DFT results

According to r2SCAN+rVV10, an F atom (in C4F5; bonded to C; F-C 1.31 Å) of reacted hexafluorobutadiene (split into F (on Ru) and C4F5 (on O and Ru)) on Ru(0001), with a quarter layer of O in hcp hollows (2×2) (coverage 0.99 per nm²) (remark: other products may be lower) has a vertical position with respect to the top non-H surface atom prior to adsorption of 2.7 Å.
At the harmonic transition-state theory on RPBE//rev-vdW-DF2 level, the reaction TiCpCl3* → Ti(cyclo[CCHCHCHCH])Cl3* + H* on Si-terminated C49-TiSi2(021) (axes a < c < b) (remark: further bonds break past the saddle) shows a log10 of the reverse rate constant in s⁻¹ at 300 °C, per site at unit coverages of -2.2 and a log10 of the reactive uptake coefficient per gas-surface collision at T = 300 °C of -21.6.
At the r2SCAN+rVV10 level, a free-standing (100) nanosheet of β-Ga₂O₃ (C2/m) containing 6 layers of cations (indexed on a 12.2 × 3.0 × 5.8 Å cell, 2×1 cell, with 4 H2O taken up on each face per 35 Å² cell) (remark: not checked against measurements) shows an energy relative to the bulk β (C2/m) phase and free H2O at 0 K of -122.7 meV per cation.
At the DFT-r2SCAN level, an In atom (bonded to 6 O; 3.77 Å from the defect) at an O vacancy holding one H (charge -1; as H on metal; the missing O was bonded to 1 In, 1 Ga and 1 Zn; nearest metals Ga at 1.4 Å, In at 1.7 Å, Zn at 2.2 Å, Zn at 3.3 Å and In at 3.5 Å) in amorphous InGaZnO₄ (remark: not checked against measurements; a learned potential made the glass; metals trap two of the electrons, and in HSE06 such forms are almost never as stable as charge +1; without the cell's charged background, about 0.2 eV higher per unit of positive charge; with the core hole its sign may differ) shows an initial-state indium 1s core-electron binding energy minus its mean value in the film without defects of 0.12 eV and an initial-state contribution to the In 1s binding energy shift, referenced to the same atom with no defect present of 0.21 eV.
According to r2SCAN+rVV10, indium-doped zinc blende AlN, 4.17 at.% on the cation sublattice (stress-free, one quasi-random Al46In2N48 cell) has a cell volume normalised by the number of cation sites of 21.15 Å³.
According to CCSD(T)//ωB97X-D3(BJ), the gas-phase ion-pair formation e⁻ + AsOBr3 → AsOBr2⁺ (rearranged) + Br⁻ + e⁻ (remark: not checked against measurements) has a reaction threshold energy from thermochemistry at 0 K of 7.99 eV.
At the PBE0-D3(BJ) level, the gas-phase reaction GeCl3(NHMe) → GeHCl3 + HN=CH2 (remark: not checked against measurements) shows an enthalpy of activation at 298 K (one step) of 309.8 kJ mol⁻¹ and a single-step entropy of activation, ΔS‡, at 298 K and 1 bar of -13 J/(mol K).
According to r2SCAN-D4//ωB97X-D3(BJ), the gas-phase dissociative electron attachment e⁻ + GaMe2(NEt2) → GaMe(NEt2)⁻ + CH3 (remark: not checked against measurements) has a reaction threshold energy from thermochemistry at 0 K of 1.82 eV.
According to HSE06 ΔSCF on r2SCAN+rVV10 geometries, a surface Al atom (bonded to 5 O; 1.4 Å below the adsorbate-free surface's top heavy atom) beside the adsorbed product of the step O-H* + MoCl5 → O-MoCl4* + HCl on hydroxyl-terminated α-Al₂O₃(0001) at a bridging OH coverage of 15.3 nm⁻² (coverage 0.73 per nm²) (remark: its lab check passed, but had no case like this; its calibration, in a metal, may not carry over; the product may have lower forms) has a BE(Al 2p3/2) relative to E_vac of the surface prior to adsorption (single-line experimental calibration) of 77.78 eV.
According to r2SCAN+rVV10, lone antimony adatom on suspended monolayer 1H-MoSe₂ with a molybdenum monovacancy (where it lands) has a Sb Bader charge of 0.86 e, a Hirshfeld magnetic moment of Sb of 0.06 Bohr magnetons, a total magnetization of 3 Bohr magnetons and a shortest Sb–Se interatomic distance of 2.55 Å.
At the DD-RSH-CAM level, interstitial Ru (Ruᵢ) in wurtzite InN [P6₃mc] (remark: an unsure finite-size correction; a lower state may be missing; less sure for a partly filled d or f shell; a charge may not be stable; this method missed its lab check) shows a (4+/3+) charge transition level above the VBM of 0.12 eV and a (4+/3+) charge transition level below the CBM of 0.56 eV.
According to r2SCAN+rVV10//rev-vdW-DF2, the elementary step *SiClOC(CH₃)(CHC(CH₃)(O)) → *acac + *SiCl over RuSi(110) (CsCl-type, Ru/Si-terminated) (acac: acetylacetonate) (remark: the same calculation in rev-vdW-DF2 missed its lab check; no saddle was found on the path) has a ΔE_max of the proposed path vs. adsorbed reactant of 0.69 eV.
According to rev-vdW-DF2, the reaction Ni(iPr-dad)* → Ni(CH3CH(CH3)NCHCNCH(CH3)CH3)* + H* on Si-terminated NiSi2(111) (iPr-dad: 1,4-diisopropyl-1,4-diazabutadiene) (remark: this method missed its lab check) has an intrinsic activation energy of the surface step, from the adsorbed reactant of 1.09 eV.
According to CCSD(T)//ωB97X-D3(BJ), the gas-phase DEA reaction CH₂FCHF₂ + e⁻ → CHF₂CH₂ + F⁻ (parent molecule: 1,1,2-trifluoroethane) (remark: not checked against measurements) has a reaction threshold energy from thermochemistry at 0 K of 1.38 eV.
According to CCSD(T)//ωB97X-D3(BJ), H⁻ formation from gas-phase LaH by electron attachment with loss of atomic La (remark: not checked against measurements; includes a large, rough spin-orbit shift; spin-contaminated; an atom's spin-orbit lowering may be too small) has a reaction threshold energy from thermochemistry at 0 K of 1.89 eV.
According to ωB97X-D3(BJ), the gas-phase ligand-exchange TS for Si(CH₃)₄ + Si₂H₆ → SiH(CH₃)₃ + CH₃SiH₂SiH₃ (singlet path) has a magnitude of the imaginary wavenumber of 435 cm⁻¹, a r(Si–Si) for the extra bond between the two reactant fragments of 2.64 Å, a Mayer bond index of the additional Si–Si bond between the reactant fragments of 0.31 and a Hirshfeld charge of the first reactant fragment of 0.13 e.